formula & symmetry & case & method & remark & result \\
\hline
tetragonal YNbO4 & I41/a & biaxially strained by +2% in the (001) plane & r²SCAN-L & - & absorption edge at α = 10 μm⁻¹ 4.224 eV; optical reflectance for 589 nm light 15.80 %; n(589 nm) 2.319; extinction coefficient at 589 nm 0.000; n(193 nm) 2.485; extinction coefficient at 193 nm 0.854 \\
V2Al & I4/mmm & in the Nb2Al lattice & rSCAN & - & DOS within ~0.2 eV of EF 1.075 states/eV per atom; average Fermi velocity 2.422 10⁵ m/s \\
Nb7Ni & R-3m & - & SevenNet-l3i5 (machine-learned potential) & without LO-TO splitting & ω_max(Γ) 231 cm-1 \\
CuPd4In & Cmmm & - & DFT (PBEsol) & - & formation energy -0.31 eV/atom \\